Simulation summary

LaPd2Ga (Pna21) | DFT-r2SCAN | density 8.81 g/cm³ | energy above competing phases -26 meV/atom | cohesive energy 4.64 eV/atom | states at Fermi level 0.42 per eV per atom
RbTlO (rubidium thallium oxide) (C2/m) | r2SCAN+rVV10 | density 6.82 g/cm³ | energy above competing phases -104 meV/atom | cohesive energy 3.12 eV/atom
monoclinic Nb6C5 (C2/m) | DFT-PBEsol | density 7.80 g/cm³ | energy above competing phases -67 meV/atom | states at Fermi level 0.36 per eV per atom
Nd5AlSe4 (neodymium aluminum selenide) (I4/m) | r2SCAN+rVV10 | density 6.52 g/cm³ | energy above competing phases 2 meV/atom | states at Fermi level 0.34 per eV per atom